First-principles data

crystal, case, method, remark, E_(N−1) + E_1 − E_N (adsorbed clusters and isolated adatom) [eV]
indium cluster (n = 6) on a monolayer MoS2 support, "lowest form found, unreacted with the surface", r2SCAN+rVV10, "this method missed its lab check; a larger cell may hold a lower, longer shape; the program warned about an electronic state", 0.87